the aqueous cleavage of the Ga-O bond of Ga(OH)2(H2O)-OIn(OH)2(H2O) (a cluster model of an oxide of In, Ga, Zn or Sn, such as IGZO or ITO) by HF with H3O⁺, 3 further explicit waters, etchant at 1 mol/L, its parts already together, a path on which the metal first binds the new group by LC-ωPBE-D3(BJ)/SMD//B3LYP-D4 (remark: this method missed its lab check; in ωB97M-V/SMD it lies below a neighboring minimum, so is no barrier from that side; includes the metal's uptake of water; the metal may hold too few waters; forms with a further bridge, which can be much lower, were left out) → Gibbs energy of the third transition state relative to the separated reactants (Ga-O breaks and H transfer, 25 °C) -66.2 kJ/mol
Si-N bond breaking in silicon nitride (modeled by the cluster Si(OH)₃-N(SiH₃)₂) by H2O with assistance from 1,2-ethanediamine in aqueous solution, plus 3 explicit H2O, etchant conc. 1 M, proceeding associatively by LC-ωPBE-D3(BJ)/SMD//B3LYP-D4 (remark: this method missed its lab check; in ωB97M-V/SMD it lies below a neighboring minimum, so is no barrier from that side) → Gibbs energy of the third transition state relative to the separated reactants (Si-N breaks and H transfer, 25 °C) 50.7 kJ/mol
reaction of HCl with the zirconium silicate model compound Zr(OH)₃-OSi(OH)₃ to break the Zr–O bond under aqueous conditions, 1 M pre-complexed etchant, +3 explicit H2O, new metal-ligand bond forms first by ωB97M-V/SMD//B3LYP-D4 (remark: this method missed its lab check; the vibrations don't confirm a saddle; includes the metal's uptake of water; the metal may hold too few waters; forms with a further bridge, which can be much lower, were left out) → Gibbs energy of the third transition state relative to the separated reactants (Zr-O breaks, 25 °C) -9.9 kJ/mol
aqueous Si(CH₂SiH₃)(OH)₂-NHSiH₃ + F⁻ reaction (Si–N cleavage, SiCN cluster model), plus 3 explicit H2O, etchant conc. 1 M, proceeding associatively by LC-ωPBE-D3(BJ)/SMD//B3LYP-D4 (remark: this method missed its lab check; in ωB97M-V/SMD it lies below a neighboring minimum, so is no barrier from that side) → Gibbs energy of the third transition state relative to the separated reactants (Si-N breaks and H transfer, 25 °C) 70.4 kJ/mol